Calculated properties

## inverse perovskite Sc₃AlN
r²SCAN results
net magnetic moment: 0.00 μB per atom

## BiIn₃₁O₄₈ (space group R3, rhombohedral)
r2SCANh results
net magnetic moment: 0.00 μB per atom